{"formula": "silicon-I", "case": "S at a substitutional site, defect charge +1, electron spin 1/2, local symmetry close to Td", "xc": "DD-PBE0 on HSE06 geometries", "total spin population on the S atoms [electrons]": 0.05, "total spin population on the Si atoms [electrons]": 0.96}